Simulation summary

1. LuNi4Sn (F-43m), neutral Lu-on-Ni antisite, 24-atom supercell, elemental reference states: PBE formation energy 1.2 eV
2. (100)-oriented GeNiPd surface (P4/nmm), 9.1 Å slab: RPBE calculated band gap 0.0 eV
3. AlAs (Imm2), neutral Al interstitial, under -1.6% of biaxial strain in the (110) plane, 32-atom cell: PBEsol calculated widest gap near the Fermi level 0.717 eV, calculated gap between filled and empty levels 0.000 eV [observed: undoped AlAs (F-43m): band gap 2.17 eV (300 K, indirect)]
4. (100)-oriented ordered PdGe0.5Si0.5 surface (Pmn21), 3.5 Å slab: PBE density of states within about 0.2 eV of the Fermi level 0.403 states/eV per atom
5. (100)-oriented CHf6N5 surface (C2/m), 20.3 Å slab: LDA density of states within about 0.2 eV of the Fermi level 0.266 states/eV per atom
6. (11-20)-oriented B2NP surface (R3m), 7.3 Å slab: PBEsol (remark: doubtful: it includes the strain energy of another functional's geometry) surface energy 0.8 J/m2
7. Fe2CoNi (Cmcm): PET-OMat-S (machine-learned potential) (remark: without LO-TO splitting) highest zone-center phonon 287 cm-1
8. K2Li2HfTiN4 (I-42m): PBEsol electron effective mass 0.75 m_e
9. CZTS (I-42m), Al substituting for Sn, 1 of 4 replaced: r2SCAN substitution energy -1.9 eV
10. (100)-oriented NbO5Ta surface (Pmn21), 5.8 Å slab: SevenNet-l3i5 (machine-learned potential) surface energy 0.7 J/m2
11. (10-10)-oriented ordered Hg0.5Cd0.5S surface (P63mc), 7.2 Å slab: PBEsol ionization potential 5.7 eV
12. Al3NPSb (Cm), neutral P vacancy, 36-atom supercell, elemental reference states: PBEsol formation energy 2.5 eV